Simulation summary

SrTiO3 (amorphous), reaction Ti-O + HF → Ti-F + H-O of one molecule with one Ti-O bond, at one 1.79 Å bond picked for a low transition state, with the attacked Ti bonded to 5 O, and the leaving O to 2 Ti and 1 Sr at angles of 106° and 157° to the bond, in the product by r2SCAN+rVV10 (remark: a learned potential made the glass; other bonds change too; the molecule falls apart with no barrier; the attacked bond doesn't fully break) -> distance from the attacked Ti to the leaving O 2.01 Å, distance from the attacked Ti to the molecule's F 2.06 Å, distance from the molecule's F to the transferred H 2.31 Å, distance from the leaving O to the transferred H 1.00 Å